DFT results

## MgZn4O5 (space group R-3m)
TPSS results
remark: doubtful
orientationally averaged effective hole mass (harmonic average): 1.060 mₑ

## Pt3Al (space group Pm-3m, cubic), -2.4% biaxial strain in the (001) plane
MEAM (force field) results
atomic volume: 14.2 Å3/atom